Calculated properties

HSE06 run on hexagonal Ti₃Mo₃Ge₂Si (P6̄2m) finished: calculated band gap = 0.00 eV
HSE06 run on MnGaSn (I4/mmm), (001) surface, 18.3 Å film finished: calculated band gap = 0.00 eV
SCAN run on orthorhombic LiTaO₃ (Cmcm) finished: calculated band gap = 4.11 eV [expt.: LiTaO3 (R3c): band gap = 4.7 eV]
HSE06 run on hexagonal K₂HfH₆(101̄0) (P6̄2m), thickness t = 10.9 Å finished: calculated band gap = 3.94 eV